HSE06 hybrid DFT gives CaMgO2 [R-3m] a calculated smallest direct gap of 6.05 eV.

r2SCAN+rVV10 gives the (11-20) surface of Cd5S4Se [R3m] an IP of 6.15 eV.

r2SCAN meta-GGA predicts that Ca3MgO [Pm-3m] has an average volume per atom of 24.4 Å³ per atom.

AMSET without the carriers' screening of phonons (r2SCAN's bands fitted to HSE06's, with spin-orbit coupling) gives AlCuS4Zn2 [I-42m] a μ_e (AMSET, 900 K) of 50 cm²/Vs, a peak n-type thermoelectric power factor S²σ at 900 K from AMSET of 5.6 μW/(cm K²), a S (AMSET, n_e = 10¹⁹ cm⁻³, T = 900 K) of -253 μV/K, a peak dimensionless figure of merit for electron carriers at 900 K with an assumed phonon thermal conductivity κ_ph of 0.37, an AMSET electron mobility along the second-best axis at 900 K of 49 cm²/Vs and an intrinsic electron–polar-phonon scattering rate at 900 K of 130.3 per ps.

r2SCAN meta-GGA predicts that AlFe6Ga2 [C2/m] has a maximum local magnetic moment of 2.70 Bohr magnetons, a magnetization of 1.57 T, an absolute spin polarisation at the Fermi level of 12 % and a ferromagnetic stabilization energy relative to the lowest competing magnetic order of 66 meV per magnetic atom.

r2SCAN meta-GGA gives CoNi7 [Fm-3m] a formation energy from the elements of 0.00 eV/atom.

r2SCAN meta-GGA gives Ac2Ca3Sn4 [P21/c] a magnetic moment per atom of 0.00 μB per atom.

Meep, on r2SCAN+rVV10 with the gap of HSE06 predicts that O4SrTe [Pbcn] has a flat-lens zone efficiency at λ = 532 nm of 16.5 %.

r2SCAN meta-GGA gives α-MnMoO4-type CrO4V a maximum local magnetic moment of 2.29 Bohr magnetons, a magnetization of 0.00 T and a ferromagnetic stabilization energy relative to the lowest competing magnetic order of -8 meV per magnetic atom. When CrO4V (CrO4V type, Cmcm) is measured, the ordered moment is 2.1 μB (for Cr, neutron diffraction).

r2SCAN meta-GGA gives the (10-10) surface of β-CNb2 [P-31m] an electron work function of 3.28 eV.

HSE06+D3 predicts that GaKTe2 [I-42d] has a calculated smallest direct gap of 2.17 eV, a calculated E_g^SOC of 2.02 eV, a calculated density of 4.53 g/cm³ and a formation energy with respect to competing phases of 77 meV/atom.

evGW0 gives half-Heusler GePtTi [F-43m] a calculated bandgap energy of 1.25 eV.